DFT results

Crystal, Space group, Theory, Remark, Result
NbV₂Ga₄, I4/mmm, r²SCAN, "With all its spins parallel, the crystal lies 128 meV per spin above this order in r2SCAN, which is far less than in the model. So its spins don't follow the model, and none of these values can be relied on", mean local plus induced spin moment per V atom 1.6 μB
LuCoO₂, R3̄m, r2SCAN+U, -, hole effective mass in the ab plane 0.69 m_e; hole effective mass along the c axis 20 m_e